Simulation summary

Crystal  Symmetry  Case  Functional  Computed lowest direct bandgap [eV]  measured
Al5InTe3Se3  -  atomically thin sheet, biaxially strained in plane by +4%  HSE06@PBE  1.961  -
WO3  #113  -  HSE06@PBE  2.830  WO3 (P21/c): smallest direct gap = 3.5 eV (direct optical gap, photoelectrochemical)
MoSe2  -  atomically thin sheet, in-plane uniaxial ε = +2%, ⊥ shortest lattice translation, other dimensions kept constant  WC  1.489  -
ZrSi2CGe2  #44  -  DFT-r2SCAN  0.492  -